| formula | space group | system | experiment | functional | remark | result |
|---|---|---|---|---|---|---|
| Sn<sub>2</sub>S<sub>2</sub>SeTe | P3m1 | biaxially strained by -0.75% in the (0001) plane | - | PBE+D3(BJ) | - | a-axis lattice constant 3.764 Å; cell length c 12.25 Å; D<sub>calc</sub> 5.612 g/cc; mean nearest-neighbour (NN) spacing 2.698 Å; min. Te–1NN distance 2.928 Å; longest Te–neighbour distance in the first coordination sphere 2.928 Å |
| RuCo<sub>4</sub>Si<sub>10</sub> | C2/m | - | - | DFT-PBE | - | a-axis lattice constant 12.23 Å; length of lattice vector b 3.810 Å; cell length c 9.216 Å; D<sub>calc</sub> 5.182 g/cc; mean nearest-neighbour (NN) spacing 2.306 Å; β (conventional cell) 112.9 degrees |
| ordered Sc<sub>0.25</sub>Ga<sub>0.75</sub>N | P-6m2 | at 4.5 gigapascals | - | DFT-PBE | - | a-axis lattice constant 3.456 Å; cell length c 8.992 Å; D<sub>calc</sub> 5.536 g/cc; mean nearest-neighbour (NN) spacing 1.996 Å; min. N–1NN distance 1.996 Å; longest N–neighbour distance in the first coordination sphere 2.297 Å |
| LiBaGaP<sub>2</sub> | I-4m2 | -1% axial strain in the [001] direction | - | DFT-PBEsol | - | a-axis lattice constant 3.982 Å; cell length c 12.94 Å; D<sub>calc</sub> 4.467 g/cc; mean nearest-neighbour (NN) spacing 2.631 Å; min. Ba–1NN distance 3.342 Å; longest Ba–neighbour distance in the first coordination sphere 3.342 Å |
| Co<sub>2</sub>MoVP<sub>4</sub> | P-6m2 | - | - | DFT (LDA) | - | a-axis lattice constant 3.234 Å; cell length c 10.92 Å; D<sub>calc</sub> 6.521 g/cc; mean nearest-neighbour (NN) spacing 2.265 Å |
| CoCO<sub>3</sub> (cobaltous carbonate) | R-3c | - | a = 4.66, c = 15.08 Å (G0_1 type), density = 4.13 g/cm³ (sphaerocobaltite) | DFT-PBEsol | not the ground state | a-axis lattice constant 4.607 Å; cell length c 14.61 Å; D<sub>calc</sub> 4.412 g/cc; mean nearest-neighbour (NN) spacing 1.448 Å |
| Co<sub>3</sub>PtSi<sub>4</sub> | R3 | +2% axial strain in the [0001] direction | - | DFT-PBE | - | a-axis lattice constant 6.372 Å; cell length c 8.118 Å; D<sub>calc</sub> 8.449 g/cc; mean nearest-neighbour (NN) spacing 2.369 Å; min. Pt–1NN distance 2.430 Å; longest Pt–neighbour distance in the first coordination sphere 2.807 Å |
| LiCuO2 | C2/m | at 10 GPa | - | DFT-PBEsol | - | a-axis lattice constant 5.412 Å; length of lattice vector b 2.680 Å; cell length c 5.399 Å; D<sub>calc</sub> 5.075 g/cc; mean nearest-neighbour (NN) spacing 1.869 Å; min. Li–1NN distance 2.008 Å |
| Li<sub>2</sub>GeWO<sub>6</sub> | R-3 | - | - | DFT-PBE | - | a-axis lattice constant 5.069 Å; cell length c 13.23 Å; D<sub>calc</sub> 6.199 g/cc; mean nearest-neighbour (NN) spacing 1.927 Å; min. O–1NN distance 1.912 Å; longest O–neighbour distance in the first coordination sphere 1.977 Å |
| Be<sub>2</sub>MgZn<sub>2</sub>O<sub>5</sub> | Cm | biaxially strained by +1.5% in the (001) plane | - | DFT-PBEsol | - | a-axis lattice constant 16.30 Å; length of lattice vector b 3.029 Å; cell length c 4.046 Å; D<sub>calc</sub> 4.350 g/cc; mean nearest-neighbour (NN) spacing 1.767 Å; min. Zn–1NN distance 1.950 Å |
| zinc-blende cadmium monosulfide | F-43m | biaxially strained by -3% in the (111) plane | unstrained CdS (cubic, F-43m): density = 4.82 g/cm³; unstrained CdS (zincblende, F-43m): a = 5.82 Å (300 K) | DFT-PBE | - | a-axis lattice constant 5.869 Å; D<sub>calc</sub> 4.756 g/cc; mean nearest-neighbour (NN) spacing 2.540 Å; min. S–1NN distance 2.540 Å; longest S–neighbour distance in the first coordination sphere 2.551 Å; out-of-plane strain normal to (111) 2.535 % |
| cubic SrF2 | Fm-3m | - | a = 5.78 Å, density = 4.24 g/cm³ (fluorite) | DFT-PBEsol | - | a-axis lattice constant 5.767 Å; D<sub>calc</sub> 4.349 g/cc; mean nearest-neighbour (NN) spacing 2.497 Å |